L12 AgCu3 (Pm-3m) / GGA-PBEsol / enthalpy of formation: 0.07 eV/atom
Ir3Co11 (P-6m2) / MACE-MPA-0 (machine-learned potential) / enthalpy of formation: 0.05 eV/atom